With transition-state theory on ωB97M-V//r²SCAN+rVV10, we obtain for the reaction N-H* + Hf(MeCp)2Me(OMe) → N-Hf(MeCp)2(OMe)* + CH4 (Hf(MeCp)2Me(OMe) = methoxo(methyl)bis(methylcyclopentadienyl)hafnium) at a full inhibitor layer of butanal (bound by butanal → C4H8O*; 0.9 per nm²) on NH₂/NH-terminated amorphous Si₃N₄ (4.3 NH₂/nm², 4.3 NH/nm²) (1.16 nm² surface unit cell, gas-phase pressure of 10 Pa) (remark: not checked against measurements; its edge-sharing tetrahedra may be unusually reactive; one patch of a glass that a learned potential made; the slab has a lower form; with estimated vibrations) an activation energy of the reaction from the adsorbed state, from the local Arrhenius slope at 250 °C of 1.08 eV, a base-10 logarithm of the unimolecular rate constant from the adsorbed state in s⁻¹ at 250 °C of 0.5, a decadic logarithm of the reverse reaction rate constant, k in s⁻¹, at 250 °C of -5.7 and a log10 of the probability of reaction per gas-surface collision at 250 °C of -7.3. Calculations on the reaction O-H* + Ru(tmm)(CO)3 → O-Ru(CO)3(tmm·H)* (Ru(tmm)(CO)3 = tricarbonyl(trimethylenemethane)ruthenium) at a full inhibitor layer of aniline (bound by aniline → C6H6N* + H*; 1.4 per nm²) on dried amorphous SiO2, with strained, exposed Si and 1.4 free OH per nm² (1.45 nm² cell, gas at 10 Pa) with transition-state theory on ωB97M-V//r²SCAN+rVV10 (remark: not checked against measurements; a higher saddle may lie on the way; an unconfirmed saddle; one patch of a glass that a learned potential made; the slab has a lower form; with estimated vibrations) yield an activation energy of the reaction from the adsorbed state, from the local Arrhenius slope at 250 °C of 1.33 eV, a base-10 logarithm of the unimolecular rate constant from the adsorbed state in s⁻¹ at 250 °C of -0.4, a decadic logarithm of the reverse reaction rate constant, k in s⁻¹, at 250 °C of -0.5 and a log10 of the forward turnover frequency in s⁻¹ at 250 °C, neglecting the reverse reaction of -8.0. With transition-state theory on optB88-vdW//r²SCAN+rVV10, we obtain for the reaction HfI4 → HfI3* + I* on clean (001) surface of C54-type TiSi₂ (1.57 nm² surface unit cell, gas-phase pressure of 10 Pa) (remark: r2SCAN+rVV10 missed its lab check on sticking probabilities; other bonds change too; the saddle may be that of another motion; the slab has a lower form) an activation energy of the reaction from the adsorbed state, from the local Arrhenius slope at 250 °C of 0.43 eV, a base-10 logarithm of the unimolecular rate constant from the adsorbed state in s⁻¹ at 250 °C of 8.7, a decadic logarithm of the reverse reaction rate constant, k in s⁻¹, at 250 °C of 10.0 and a log10 of the forward turnover frequency in s⁻¹ at 250 °C, neglecting the reverse reaction of 3.9. With transition-state theory on rev-vdW-DF2//r²SCAN+rVV10, we obtain for the reaction HfCp(NMe2)3 → C11H22HfN3* + H* (by C-H scission; HfCp(NMe2)3 = (cyclopentadienyl)tris(dimethylamido)hafnium) at a full inhibitor layer of trichloro(propyl)silane (bound by Si(nPr)Cl3 → SiC3H7* + 3 Cl*; 1.3 per nm²), less one molecule per cell, on W (110), bare (1.48 nm² surface unit cell, gas-phase pressure of 10 Pa) (remark: not checked against measurements; an unconfirmed saddle; the inhibitors move aside, over an unknown barrier; with estimated vibrations) an activation energy of the reaction from the adsorbed state, from the local Arrhenius slope at 250 °C of 0.26 eV, a base-10 logarithm of the unimolecular rate constant from the adsorbed state in s⁻¹ at 250 °C of 10.5, a decadic logarithm of the reverse reaction rate constant, k in s⁻¹, at 250 °C of 1.2 and a log10 of the probability of reaction per gas-surface collision at 250 °C of 0.0.